Calculated properties

InGaZnO4 (IGZO) (P2/m), Sn_{Ga}-Vac_{O} associate, with an ordered cation distribution, O site with local environment 2 Ga + 2 Zn, mean neighbour distance 1.99 Å, net spin moment 0 μB when the charge is +3 and 1 μB when it is +2, in a metastable geometry when it is +3
functional: DD-r2SCAN
remark: one charge is never the lowest (negative U); the pair isn't bound at some charges; such barriers missed their lab check, and real ones can be far lower
nonradiative electron capture barrier in the Marcus approximation, charge state +3 before capture: 0.23 eV
classical hole-capture energy barrier from the crossing of the configuration-coordinate curves, initial charge +2: 0.00 eV
Marcus barrier for valence-band hole capture by the +2 charge state: 0.00 eV

the reaction Ru(dmbd)(CO)3* → Ru(CO)3* + dmbd* on Ru(0001), dmbd: 2,3-dimethylbutadiene
functional: r2SCAN+rVV10//rev-vdW-DF2
remark: this method puts whole depositions too far uphill; a ligand is bound by another atom than usual
reaction energy at infinite separation of the adsorbed species: -0.63 eV

gaseous NiO, name: nickel monoxide
functional: ωB97M-V//ωB97X-D3(BJ)
remark: the singlet is spin-contaminated, so the true gap is probably about twice this
electronic energy of the singlet state with respect to the triplet state: 0.43 eV

gas-phase reaction Al(CH3CH(CH3)O)(CH3)2 → AlH(CH3)2 + CH3C(CH3)O
functional: rev-vdW-DF2//PBE0-D3(BJ)
remark: the same calculation in ωB97M-V missed its lab check
reaction enthalpy Δ_rH at T = 298 K: 177.8 kJ mol⁻¹